formula	symmetry	case	method	remark	result
Mg₂ZnSe₂S	Cmc2₁, no. 36	p-type conduction	HSE06 + spin-orbit coupling	-	Seebeck coefficient α for a doping density of 1e+18/cm³ at 600 K 652 μV/K; Seebeck coefficient α for a doping density of 1e+19/cm³ at 600 K 455 μV/K; Seebeck coefficient α for a doping density of 1e+20/cm³ at 600 K 264 μV/K; Seebeck coefficient α for a doping density of 1e+21/cm³ at 600 K 109 μV/K
Rh₃InPbS₂	R-3m, no. 166	p-type conduction	r2SCAN + spin-orbit coupling	The undoped crystal's own electrons and holes change the coefficient by 10 μV/K or more up to 10²¹ per cm³ at 300 K, up to 10²¹ at 600 K and up to 10²¹ at 900 K, and the second set's often at heavier doping and lower temperature too. Those values, of which some even have their sign reversed, hang on the overlap, and on giving electrons and holes the same relaxation time. r2SCAN can close a real gap. HSE06 gives these bands no gap	Seebeck coefficient α for a doping density of 1e+18/cm³ at 600 K -12 μV/K; Seebeck coefficient α for a doping density of 1e+19/cm³ at 600 K -12 μV/K; Seebeck coefficient α for a doping density of 1e+20/cm³ at 600 K -10 μV/K; Seebeck coefficient α for a doping density of 1e+21/cm³ at 600 K 22 μV/K
CaTe₂O₅	P2₁/c, no. 14	electrons as charge carriers	r2SCAN + spin-orbit coupling	-	Seebeck coefficient α for a doping density of 1e+18/cm³ at 600 K -604 μV/K; Seebeck coefficient α for a doping density of 1e+19/cm³ at 600 K -407 μV/K; Seebeck coefficient α for a doping density of 1e+20/cm³ at 600 K -219 μV/K; Seebeck coefficient α for a doping density of 1e+21/cm³ at 600 K -80 μV/K
LuBi2O4Cl	P4/mmm	holes	HSE06 + spin-orbit coupling	-	Seebeck coefficient α for a doping density of 1e+18/cm³ at 600 K 672 μV/K; Seebeck coefficient α for a doping density of 1e+19/cm³ at 600 K 475 μV/K; Seebeck coefficient α for a doping density of 1e+20/cm³ at 600 K 281 μV/K; Seebeck coefficient α for a doping density of 1e+21/cm³ at 600 K 122 μV/K
soddyite (U₂SiO₈·2H₂O)	-	electrons as charge carriers	r2SCAN + spin-orbit coupling	The electrons are so heavy that they may hop rather than move in bands, which the calculation assumes	Seebeck coefficient α for a doping density of 1e+18/cm³ at 600 K -841 μV/K; Seebeck coefficient α for a doping density of 1e+19/cm³ at 600 K -642 μV/K; Seebeck coefficient α for a doping density of 1e+20/cm³ at 600 K -444 μV/K; Seebeck coefficient α for a doping density of 1e+21/cm³ at 600 K -244 μV/K
Mg₂InSbO₆	R3, no. 146	electrons as charge carriers	HSE06 + spin-orbit coupling	-	Seebeck coefficient α for a doping density of 1e+18/cm³ at 600 K -441 μV/K; Seebeck coefficient α for a doping density of 1e+19/cm³ at 600 K -248 μV/K; Seebeck coefficient α for a doping density of 1e+20/cm³ at 600 K -90 μV/K
BaP₃	P2₁/c, no. 14	electrons as charge carriers	HSE06 + spin-orbit coupling	-	Seebeck coefficient α for a doping density of 1e+18/cm³ at 600 K -731 μV/K; Seebeck coefficient α for a doping density of 1e+19/cm³ at 600 K -532 μV/K; Seebeck coefficient α for a doping density of 1e+20/cm³ at 600 K -335 μV/K; Seebeck coefficient α for a doping density of 1e+21/cm³ at 600 K -146 μV/K
Cs₂LiY(BH₄)₆	Fm-3, no. 202	p-type conduction	r2SCAN + spin-orbit coupling	-	Seebeck coefficient α for a doping density of 1e+18/cm³ at 600 K 773 μV/K; Seebeck coefficient α for a doping density of 1e+19/cm³ at 600 K 574 μV/K; Seebeck coefficient α for a doping density of 1e+20/cm³ at 600 K 377 μV/K; Seebeck coefficient α for a doping density of 1e+21/cm³ at 600 K 189 μV/K
Y₃AgO₆	P-1, no. 2	electrons as charge carriers	HSE06 + spin-orbit coupling	-	Seebeck coefficient α for a doping density of 1e+18/cm³ at 600 K -688 μV/K; Seebeck coefficient α for a doping density of 1e+19/cm³ at 600 K -490 μV/K; Seebeck coefficient α for a doping density of 1e+20/cm³ at 600 K -294 μV/K; Seebeck coefficient α for a doping density of 1e+21/cm³ at 600 K -118 μV/K
BaSbO(BO₃)	Pnma, no. 62	p-type conduction	r2SCAN + spin-orbit coupling	-	Seebeck coefficient α for a doping density of 1e+18/cm³ at 600 K 790 μV/K; Seebeck coefficient α for a doping density of 1e+19/cm³ at 600 K 591 μV/K; Seebeck coefficient α for a doping density of 1e+20/cm³ at 600 K 392 μV/K; Seebeck coefficient α for a doping density of 1e+21/cm³ at 600 K 190 μV/K
K₂PdAs₂	Cmcm, no. 63	electrons as charge carriers	r2SCAN + spin-orbit coupling	The undoped crystal's own electrons and holes change the coefficient by 10 μV/K or more up to 10¹⁸ per cm³ at 600 K and up to 10¹⁹ at 900 K, and the second set's often at heavier doping and lower temperature too. Those values hang on the gap, and on giving electrons and holes the same relaxation time. r2SCAN usually makes a gap too narrow. HSE06 gives these bands a gap of 1.53 eV	Seebeck coefficient α for a doping density of 1e+18/cm³ at 600 K -687 μV/K; Seebeck coefficient α for a doping density of 1e+19/cm³ at 600 K -542 μV/K; Seebeck coefficient α for a doping density of 1e+20/cm³ at 600 K -344 μV/K; Seebeck coefficient α for a doping density of 1e+21/cm³ at 600 K -153 μV/K
K₂SO₃	P-3m1, no. 164	p-type conduction	HSE06 + spin-orbit coupling	The holes are so heavy that they may hop rather than move in bands, which the calculation assumes	Seebeck coefficient α for a doping density of 1e+18/cm³ at 600 K 818 μV/K; Seebeck coefficient α for a doping density of 1e+19/cm³ at 600 K 620 μV/K; Seebeck coefficient α for a doping density of 1e+20/cm³ at 600 K 422 μV/K; Seebeck coefficient α for a doping density of 1e+21/cm³ at 600 K 227 μV/K
orthorhombic Sc₂Mo₃O₁₂	-	electrons as charge carriers	r2SCAN + spin-orbit coupling	-	Seebeck coefficient α for a doping density of 1e+18/cm³ at 600 K -688 μV/K; Seebeck coefficient α for a doping density of 1e+19/cm³ at 600 K -490 μV/K; Seebeck coefficient α for a doping density of 1e+20/cm³ at 600 K -293 μV/K; Seebeck coefficient α for a doping density of 1e+21/cm³ at 600 K -109 μV/K
SrZn(SeO₄)₂	R-3, no. 148	p-type conduction	HSE06 + spin-orbit coupling	The holes are so heavy that they may hop rather than move in bands, which the calculation assumes	Seebeck coefficient α for a doping density of 1e+18/cm³ at 600 K 874 μV/K; Seebeck coefficient α for a doping density of 1e+19/cm³ at 600 K 676 μV/K; Seebeck coefficient α for a doping density of 1e+20/cm³ at 600 K 477 μV/K; Seebeck coefficient α for a doping density of 1e+21/cm³ at 600 K 279 μV/K
SrSnSeS	Pmm2, no. 25	electrons as charge carriers	r2SCAN + spin-orbit coupling	The undoped crystal's own electrons and holes change the coefficient by 10 μV/K or more up to 10¹⁸ per cm³ at 600 K and up to 10¹⁹ at 900 K, and the second set's often at heavier doping and lower temperature too. Those values, of which some even have their sign reversed, hang on the gap, and on giving electrons and holes the same relaxation time. r2SCAN usually makes a gap too narrow. HSE06 gives these bands a gap of 0.47 eV	Seebeck coefficient α for a doping density of 1e+18/cm³ at 600 K -218 μV/K; Seebeck coefficient α for a doping density of 1e+19/cm³ at 600 K -226 μV/K; Seebeck coefficient α for a doping density of 1e+20/cm³ at 600 K -97 μV/K
MgIn2Te2Se2	C2	electrons	HSE06 + spin-orbit coupling	-	Seebeck coefficient α for a doping density of 1e+18/cm³ at 600 K -373 μV/K; Seebeck coefficient α for a doping density of 1e+19/cm³ at 600 K -188 μV/K; Seebeck coefficient α for a doping density of 1e+20/cm³ at 600 K -82 μV/K